First-principles data

According to GGA-PBEsol, tetragonal Pd$_{2}$Ta$_{3}$ in #139 (remark: doubtful: it relaxed to a cell whose proportions differ from the given one's by over 8%) has a D(E) averaged from about 0.4 eV below to about 0.4 eV above E$_{F}$ of 0.724 states/eV per atom.

At the r2SCAN-L level, Bi substituting for Se in Ge2SSe in P3m1 (1 in 9) shows a D(E) averaged from about 0.4 eV below to about 0.4 eV above E$_{F}$ of 0.136 states/eV per atom.

According to r²SCAN, the point defect $\mathrm{V_{Sr}}$ (q = 0) in tetragonal ordered SrCu$_{2}$As$_{0.5}$Sb$_{1.5}$ in #115 (30-atom cell) has a D(E) averaged from about 0.4 eV below to about 0.4 eV above E$_{F}$ of 0.337 states/eV per atom.

According to HSE12s, Rb3O4F in I4/mmm has a D(E) averaged from about 0.2 eV below to about 0.2 eV above E$_{F}$ of 1.317 states/eV per atom.

According to HSE, the (100) surface of Ir2Co in C2/m (9.3 Å film) has a magnetic moment of 1.25 Bohr magnetons per atom.

According to HSE12s, the (110) surface of FePd2Zn in P4/mmm (3.9 Å film) (remark: doubtful: it includes the strain energy of another functional's geometry) has a surface energy of 1.38 J/m².

At the AM05 level, the point defect $\mathrm{Pt_{Rh}}$ in rhombohedral BO$_{3}$Rh in #167 (1 in 8) shows a total magnetic moment per cell of 0.925 μ_B and a largest local spin magnetic moment μ$_{spin}$ of 0.359 μ_B.

According to PET-OMat-S (machine-learned potential), the (11-20) facet of rhombohedral Cd$_{4}$S$_{3}$SnTe$_{2}$ in #160 (8.3 Å film) (remark: doubtful: the cells may differ in a second way, such as a distortion that only some of them made, so their differences needn't come from the stated change) has a surface energy of -0.01 J/m².

At the r2SCAN+rVV10 level, KNiAu3C6N6 in P312 shows a largest local spin magnetic moment μ$_{spin}$ of 1.703 μ_B.

According to r²SCAN, rhombohedral CrO$_{2}$Sn in #166 has a unit cell dimension a of 3.058 angstrom and a c of 19.64 angstrom.

At the HISS level, the point defect $\mathrm{Ta_{Cu}}$ (site 1 of 2) in triclinic Cu$_{3}$Nb$_{2}$O$_{8}$ in #2 (1 in 6) (remark: not the ground state) shows a calculated ε(lowest unoccupied) − ε(highest occupied) of 1.503 eV, a total magnetic moment per cell of 2 μ_B and a largest local spin magnetic moment μ$_{spin}$ of 0.784 μ_B.

At the r²SCAN level, Lu2S2Te in Immm shows a calculated largest eigenvalue gap in the neighborhood of the Fermi level of 2.050 eV and a calculated ε(lowest unoccupied) − ε(highest occupied) of 2.050 eV.

At the GGA-PBEsol level, orthorhombic Co$_{8}$Fe$_{2}$MnNi in #35 (remark: doubtful) shows a polycrystalline P-wave velocity of 6.239 km s⁻¹, an isotropic aggregate V$_{S}$ of 3.473 km s⁻¹ and a Debye temperature from elastic constants of 526.3 K.

According to r²SCAN, the (110) surface of RhNi3Al4 in P4/mmm (10.2 Å film) has a D(E) averaged from about 0.2 eV below to about 0.2 eV above E$_{F}$ of 0.491 states/eV per atom.

According to HSE, the point defect $\mathrm{Cd_{In}}$ (4-fold site) in tetragonal Au$_{2}$CuIn$_{2}$Sn in #115 (1 in 8) has a D(E) averaged from about 0.4 eV below to about 0.4 eV above E$_{F}$ of 0.311 states/eV per atom.

At the GGA-PBEsol level, monoclinic AgAu$_{3}$CaSr in #5 shows a formation enthalpy of -0.57 eV/atom.

At the TM level, orthorhombic Ag$_{5}$Sc in #38 shows a D(E) averaged from about 0.4 eV below to about 0.4 eV above E$_{F}$ of 0.529 states/eV per atom.

According to PET-OMat-S (machine-learned potential), the (101) facet of tetragonal Br$_{2}$Cl$_{4}$K$_{2}$Ru in #139 (11.4 Å film) has a surface energy of 0.04 J/m².

According to r²SCAN, the (110) facet of tetragonal Al$_{4}$Co$_{5}$Ta in #123 (7.9 Å film) has an average nearest-neighbor distance of 2.442 angstrom, a distance between the top and bottom atomic planes of the slab of 6.542 angstrom and a shortest nearest-neighbor distance of 2.387 angstrom.

At the GGA-PBEsol level, tetragonal AuV in #129 shows a D(E) averaged from about 0.4 eV below to about 0.4 eV above E$_{F}$ of 1.111 states/eV per atom.

According to GGA-PBEsol, a neutral Tl vacancy in FrTl2F7 in Cmmm (30-atom cell) has a total magnetic moment per cell of 3 μ_B and a largest local spin magnetic moment μ$_{spin}$ of 0.494 μ_B.

At the HSE level, the point defect $\mathrm{V_{Fe}}$ (q = 0) in filled skutterudite Fe$_{4}$P$_{12}$Th (34-atom cell) shows a calculated largest eigenvalue gap in the neighborhood of the Fermi level of 0.568 eV and a calculated ε(lowest unoccupied) − ε(highest occupied) of 0.000 eV.

At the MACE-MPA-0 (machine-learned potential) level, the (110) facet of tetragonal ordered RuGe$_{0.5}$Sn$_{0.5}$ in #123 (6.5 Å film) shows a surface energy of 1.05 J/m².

According to SOGGA, the point defect S_Se (q = 0) in Mo3ReS6Se2 in Pmm2, #25 (24-atom supercell, referenced to the pure elements) (remark: doubtful: it includes the strain energy of another functional's geometry) has an E$_{form}$ of -0.51 eV.